Calculated properties

Within DFT (PBEsol), hexagonal Fe3SnGe2 in P6/mmm (-1% uniaxial strain along [11-20]) is found to have a minimum optical phonon frequency ω_min at the Γ point (imaginary modes negative) of 87.84 cm^-1.